First-principles data

When the AuGaS$_2$(010) surface (Cc) (4.2-Å-thick slab) is calculated with GW (G0W0 from r2SCAN), the calculated lowest direct bandgap is 3.770 eV.

We ran DFT-PBEsol on the Ba$_2$LaAg$_6$(10$\bar{1}$0) surface (P6/mmm) (21.6-Å-thick slab) (remark: doubtful) and found that its DOS within ~0.2 eV of E$_F$ is 0.589 states/eV per atom.

When P incorporated on the N sublattice (P$_{\mathrm{N}}$) (next to 2 In, 2 Sc and 2 Y) in YSc$_4$In$_3$N$_8$ (C2/m) (substitution level 1/16) is calculated with hybrid DFT (HSE06) (remark: doubtful: the cell isn't fully relaxed), the calculated largest energy gap near the Fermi level is 1.326 eV and the calculated HOMO-LUMO energy gap ΔE$_{HL}$ is 1.326 eV.

When a neutral Cl vacancy (site 2 of 3) in a sheet of Nb3TeCl7 (33-atom cell) is calculated with DFT (r2SCAN), the vertical height h between the lowest and highest atoms is 3.847 Å, the average outward relaxation of the first-neighbor shell around the defect is 0.174 Å and the maximum host-atom displacement is 0.178 Å.

When the (100) surface of Li2BaAs2 (I4/mmm) (13.5 Å film) is calculated with WC, the EA is 2.5 eV.

We ran PET-MAD-S 1.6 (machine-learned potential) on Cs$_3$NaTe$_4$ (Immm) and found that its E$_{form}$ is -1.0 eV atom⁻¹.

When Li$_6$AsBi (Amm2) is calculated with vdW-DF, the volume per atom is 20 Å3/atom.

When Bi incorporated on the Te sublattice (Bi$_{\mathrm{Te}}$) (site 5 of 7) in MgCd$_5$HgTe$_7$ (P1) (substitution level 1/14) is calculated with DFT-PBEsol, the substitution energy E$_{sub}$ is 1.8 eV.

We ran TASK on the GaAl$_4$N$_5$(001) surface (Immm) (14.4-Å-thick slab) and found that its EA is 2.2 eV.

When Hf$_4$ZrSe$_{10}$ (C2/m) is calculated with rVV10, the volume per atom is 26 Å3/atom.

When Zr$_2$WTiTe$_8$ (C2/m) is calculated with DFT (LDA), the DOS within ~0.4 eV of E$_F$ is 0.580 states/eV per atom.

We ran hybrid DFT (HSE06) on Ge substituting for Si in HfSn2SiO8 (I-4m2) (1 in 4) and found that its calculated largest energy gap near the Fermi level is 4.095 eV and its calculated HOMO-LUMO energy gap ΔE$_{HL}$ is 4.095 eV.